DFT results

Within PBE, a (10-10) slab of K2Sb2HfS6 (space group P-3) (17.6 Å thick film) (remark: doubtful: it includes the strain energy of another functional's geometry) is found to have an E_surf of 0.42 J/m2.

ScIn3O6 (space group Cm) was studied in r2SCAN (remark: doubtful), where its hole effective mass (harmonic mean over directions) equals 2.071 m_e.

Within mBJ, SiGeAs2O (space group P21) is found to have a hole effective mass (harmonic mean over directions) of 0.602 m_e.

A (10-10) slab of Hf2CH (space group R-3m) (5.7 Å thick film) was studied in LDA, where its workfunction equals 3.74 eV.

Sc substituting for Hf in HfO2 (space group P42/nmc) (12.5% Sc) was studied in PBEsol (remark: doubtful: the moment doesn't fit the electron count, so bands are partly filled on this k-mesh), where its theoretical maximum gap around the Fermi energy equals 4.467 eV and its theoretical energy gap between occupied and unoccupied states equals 0.000 eV. Measurements on undoped HfO2 (monoclinic, P21/c) find a band gap of 5.7 eV.

Within PW91, a neutral N-on-C antisite in Hf2CN (space group R-3m) (28-atom cell, from the pure elements) (remark: doubtful: it includes the strain energy of another functional's geometry) is found to have a ΔEf of -1.82 eV.

Within PBE0, Fe_Zr in cubic barium zirconium oxide (25% Fe doping) (remark: doubtful) is found to have a theoretical maximum gap around the Fermi energy of 2.024 eV. In the lab, undoped BaZrO3 (cubic perovskite, Pm-3m) shows a band gap of 5.3 eV.

Within PBE+D3, a neutral Li interstitial in InAl5As6 (space group P1) (24-atom cell) is found to have a theoretical maximum gap around the Fermi energy of 1.299 eV and a theoretical energy gap between occupied and unoccupied states of 0.000 eV.

P_Ge in ordered Si0.5Ge0.25Sn0.25 (space group P-4m2) (1 out of 8) was studied in PBEsol, where its ΔE_sub equals 0.52 eV.

Within PW91, a (010) slab of ordered Zr0.5Ti0.5Si (space group Pmc21) (15.4 Å thick film) is found to have an average DOS within approximately ±0.2 eV of the Fermi level of 0.626 states/eV per atom.

A (010) slab of Fe3CoPdNi (space group Amm2) (7.3 Å thick film) was studied in rev-vdW-DF2, where its average DOS within approximately ±0.2 eV of the Fermi level equals 1.038 states/eV per atom, its near-EF spin polarization equals -70.21 % and its largest atomic spin magnetic moment equals 2.924 μ_B.

Within PBEsol, the (100) surface of ZrPtGe2 (space group Pmn21) (4.1 Å film) is found to have an average DOS within approximately ±0.2 eV of the Fermi level of 0.623 states/eV per atom.